Computed values

diamond cubic Si (space group Fd-3m), Pt on Si's site next to Sn on Si's site, charge -1, spin 1/2, about C1 symmetry; PBEsol on HSE06 geometries (remark: not a gapped ground state in this method; sensitive to the k-mesh); net spin on all the Pt atoms 0.09 electrons; net spin on all the Si atoms 0.90 electrons; net spin on all the Sn atoms 0.01 electrons